Calculations on an O atom (bonded to 1 H at 0.96 Å, 1 Si at 1.68 Å and 1 Hf at 2.24 Å; bonded to the added H; 1.6 Å into the amorphous SiO2 from the interface) at interstitial H (charge +1; 2.0 Å into the amorphous SiO2 from the interface) in a stack of amorphous Hf0.5Zr0.5O2 on amorphous SiO2 with hybrid DFT (HSE06) (remark: one small model of the interface) yield an IAO-derived net atomic charge q(O) in the ground state of -0.78 e. Calculations on an isolated [110] nanowire with a diameter of 0.64 nm, made of Mo3Si (Pm-3n) (Mo11Si4 per period, 15 atoms in total) with PBEsol on rescaled r2SCAN geometries (remark: functionals differ widely on its moments; its moments gain little, and may vanish with more k-points) yield a density of states at the Fermi level of 1.01 states/(eV atom). With DFT (PBEsol), we obtain for an adsorbed niobium cluster of 2 atoms on clean TaC(100) (most stable configuration found, no reaction with the surface) (remark: the same calculation in r2SCAN+rVV10 missed its lab check) a binding energy per atom relative to isolated adatoms (positive = bound) of 1.13 eV, a detachment energy of one atom to an isolated adatom of 2.25 eV and an E/atom above the bulk metal of 1.49 eV. With DFT (r2SCAN), we obtain for a regular As-As bond with added S near the interface of Al2O3 on As-terminated In0.5Ga0.5As(001) (1.2 Å into the In0.5Ga0.5As from interface 1, the upper As-terminated (001) face of In0.5Ga0.5As against Al2O3) (remark: one site in one model; one charge is only metastable; the passivant doesn't stay bonded at the defect; includes a wider rearrangement of the stack; the same calculation in HSE06 missed its lab check) an E(+2/+1) − EV, with EV of In0.5Ga0.5As of -0.37 eV, an E(0/-1) − EV, with EV of In0.5Ga0.5As of 0.93 eV and an E(0/-2) − EV, with EV of In0.5Ga0.5As of 0.70 eV. Calculations on an added In atom in a-LaAlO3 (in charge state +3, mean value across supercells) with DFT (r2SCAN) (remark: not checked against measurements; a learned potential made the glass; a lower path may be missing) yield an Em (10 Å, from lowest-energy site) of 3.44 eV. Calculations on a Bi substitutional on Y (BiY) in C-type Y2O3 (at the Y site with 6 O neighbors (average distance 2.28 Å), spin moment 1 μB in the -1 charge state and 0 μB in the -2 charge state, with the -2 charge state in a metastable structure) with DFT (r2SCAN) (remark: one charge is never the lowest (negative U); such barriers missed their lab check, and real ones can be far lower) yield a classical barrier for electron capture at charge state -1 (configuration-coordinate diagram) of 0.05 eV and a Marcus barrier height for electron trapping at the defect with charge -1 of 0.05 eV. With hybrid DFT (HSE06), we obtain for a N substitutional on O adjacent to a N substitutional on O (NO–NO) in monoclinic HfO2 (O sites: CN = 3 to Hf, d_avg = 2.08 Å, and CN = 3 to Hf, d_avg = 2.08 Å, M = 1 μB (q = +1), 0 μB (q = 0)) (remark: it has rearranged away from the named sites; one charge is never the lowest (negative U)) a generalised configuration coordinate offset ΔQ between the +1 and 0 charge states of 4.72 amu^½ Å and a maximum ionic displacement between the +1 and 0 charge states of 0.43 Å. With rev-vdW-DF2, we obtain for cyclo[CH2CH2CH2CH2CH2]* on D0₂₃-ZrAl3(110), Al termination (remark: this method missed its lab check) an adsorption energy ΔE_ads (exothermic negative) of -0.40 eV and an E_form using CH4 gas and H2 gas as references of 3.06 eV. Calculations on an O atom (bonded to 2 Si at 1.64 to 1.65 Å with an angle of 136°; 3.5 Å from the defect's centre; 0.2 Å into the amorphous SiO2 from the interface) at a Si dangling bond (backed by three Si, a centre of the Pb family) (charge -1; 0.8 Å into the Si from the interface) in a stack of SiO2 on Si(001) with HSE06 ΔSCF (remark: atoms' shifts narrowly missed their lab check; one small model of the interface) yield an O 1s core-electron binding energy shift (ΔCEBE), zeroed at the interior average of the amorphous SiO2 film without the defect of -1.69 eV. Calculations on the oxidative addition [Ir(Me-amd)(CO)2] + SiH2Cl2 → [IrH(Me-amd)(SiHCl2)(CO)2] in the gas phase (Me-amd: N,N'-dimethylacetamidinate) with transition-state theory with Eckart tunneling on PBE0-D3(BJ)//ωB97X-D3(BJ) (remark: the same calculation in ωB97M-V missed its lab check on rates; may be far slower at low pressure) yield a log10(k∞/cm³ molecule⁻¹ s⁻¹) at 100 °C of -18.3, a log10(k∞/cm³ molecule⁻¹ s⁻¹) at 200 °C of -17.7, a log10(k∞/cm³ molecule⁻¹ s⁻¹) at 300 °C of -17.3 and a log10(k∞/cm³ molecule⁻¹ s⁻¹) at 400 °C of -17.0. Calculations on O substituting for P at the P core of a 30° Shockley partial in InP (F-43m) (Burgers vector 1/6⟨112⟩, line along ⟨110⟩, glide plane (111), core structure: glide set, with its core atoms paired along the line, one defect per 16.7 Å of line) with DFT (r2SCAN) yield a distance between O and its closest neighboring atom at the core, charge -1 of 2.14 Å, a Löwdin charge on O at the dislocation core in charge state -1 of -0.76 e, a distance of the lowest-energy site from the dislocation core centre, charge state -1 of 0.7 Å and a Voronoi excess volume, before segregation, of its most favourable core site at charge -1 of -4.3 %. Calculations on a suspended (110)-oriented film, 0.83 nm in thickness, of OsSi (Pm-3m) (4-layer slab) with PBEsol + non-self-consistent spin-orbit coupling on rescaled r2SCAN geometries yield a density of states at the Fermi level of 0.461 states/(eV atom). Calculations on gaseous Mn(SiH3)(CO)4 (name: tetracarbonyl(silyl)manganese) with ωB97X-D3(BJ) yield a zero-point energy of 1.630 eV. With DFT (r2SCAN), we obtain for an Al substitutional on Ga adjacent to an Al substitutional on Ga (AlGa–AlGa) in GaN (charge state 0) a N Bader charge (one atom, 1.1 Å from the defect center) of -2.00 e, a N Bader charge (one atom, 2.1 Å from the defect center) of -1.81 e, a 2-atom average of the N net atomic charge (Bader) at 2.5 Å from the defect center of -1.81 e, a 4-atom average of the Ga net atomic charge (Bader) at 2.7 Å from the defect center of 1.61 e, a N Bader charge (one atom, 3.0 Å from the defect center) of -1.81 e and a N Bader charge (one atom, 3.1 Å from the defect center) of -1.81 e. With RPBE on r2SCAN geometries, we obtain for Zn on Zr's site in amorphous Zr41Si11N48 (mean over sites) (remark: not checked against measurements; a learned potential made the glass; other atoms move most in some hops; some hops don't start from their lowest state; only 2 sites gave a value; sites were chosen for an easy hop of the host's atom) an energy barrier for hopping into an adjacent Zr vacancy of 0.39 eV. With PBE0-D3(BJ)/SMD//B3LYP-D4, we obtain for Si-O bond breaking by H3PO4(aq) plus H3O⁺(aq) in SiO2 modeled as a Si(OSiH3)(OH)2-OH cluster (3 further explicit H2O molecules, [etchant] 1 M, preassociated, second alternative path, associative pathway) (remark: this method missed its lab check) an effective activation Gibbs energy at 25 °C (maximum rise above the lowest preceding minimum, reactants included) of 67.7 kJ mol⁻¹.